Simulation summary

With r²SCAN, we obtain for NdAc₃Be₄O₁₀ (11̄0) (No. 1) a surface energy per unit area of 1.32 J m⁻². With GGA-PBEsol, we obtain for K₁₄Cu₃₀Au₁₅ (No. 123) (wavelength: 633, thickness: 10) an a* minus b* in the CIE L*a*b* colour space of 12.